- KTlZrS3 (No. 11): r2SCAN+rVV10 electric field gradient Vzz at K 1.51 ×10²¹ V/m², ηQ(K) 0.87, magnitude of CQ(K) 2.20 MHz, position of the highest-frequency peak in the potassium NQR spectrum 1.23 MHz, electric field gradient Vzz at Tl -11.1 ×10²¹ V/m², ηQ(Tl) 0.34
- TlPbVO5 (C2/c): r²SCAN occupation n_6p per Pb atom 0.8, centroid of the occupied Pb 6p PDOS (E_VBM = 0) -2.77 eV, occupation n_3d per V atom 2.9, centroid of the occupied V 3d PDOS (E_VBM = 0) -2.97 eV, occupation n_2p per O atom 4.8, centroid of the occupied O 2p PDOS (E_VBM = 0) -2.04 eV
- MoPd5Au4 (No. 123): r²SCAN DOS at the Fermi level 0.53 per eV per atom
- Ni3Si2 (No. 43): r²SCAN average atomic basin volume of nickel from Bader analysis 10.7 Å^3, average atomic basin volume of silicon from Bader analysis 10.7 Å^3
- FrNp2O6 (No. 2): r²SCAN electron mass 21° off the [111] direction 2.6 m0, effective electron mass at 9° to the c direction 5.4 m0
- SrBi2Sb (No. 123), 121Sb Mössbauer spectrum: r2SCAN+rVV10 Sb Mössbauer shift δ (w.r.t. InSb) -2.58 mm/s, quadrupole coupling eQV_zz at the Sb site -12.57 mm/s, electric field gradient Vzz at Sb 28.7 ×10²¹ V/m², ηQ(Sb) 0.00
- KTlCdBr6 (No. 149): r2SCAN+rVV10 calculated minimum direct band gap 2.01 eV, calculated band gap including spin-orbit coupling 1.82 eV
- C8H10N8O2 (No. 14): r2SCAN+rVV10 H–O nearest-neighbor distance 0.98 Å, H–N nearest-neighbor distance 1.06 Å, C–H nearest-neighbor distance 1.08 Å, distance between nearest nitrogen atoms 1.29 Å, C–N nearest-neighbor distance 1.33 Å, distance between nearest carbon atoms 1.38 Å
- Nb6FeGa2 (No. 189): r²SCAN R at λ = 450 nm 54 %, R at λ = 550 nm 55 %, R at λ = 633 nm 58 %, R at λ = 650 nm 58 %
- RbK2(CO3)2 (No. 166): r²SCAN DOS at the Fermi level 0.51 per eV per atom
- RhAl5 (No. 51): r²SCAN unscreened intraband plasma energy 5.72 eV, smallest principal Drude plasma energy ħω_p 4.76 eV, lowest-energy plasmon 17.24 eV, plasmonic figure of merit −ε′/ε″ at 633 nm 0.21, solar absorptance of an opaque sample 30 %, T_lum (film thickness 10 nm) 11 %
- Sc4Ru5Sn (No. 123): r²SCAN average partial charge on scandium by Bader partitioning 1.50 e, average partial charge on ruthenium by Bader partitioning -1.31 e, average partial charge on tin by Bader partitioning 0.55 e
- TlC3ON3 (No. 15): r2SCAN + spin-orbit coupling spin splitting ΔEVB 0.00 meV, VB spin-splitting coefficient α 0.00 eV Å, conduction band spin-splitting energy 0.00 meV, linear spin-splitting coefficient of the conduction band 0.00 eV Å
- C14 Laves phase CaCd2: r²SCAN spectral position of the reflectivity minimum 630 nm, reflectivity at the dip wavelength 68 %
- CuAsP (No. 14): HSE calculated minimum direct band gap 1.42 eV, calculated band gap including spin-orbit coupling 1.27 eV
- ZrMoZn (R-3m): r²SCAN net magnetization 0.00 μB/atom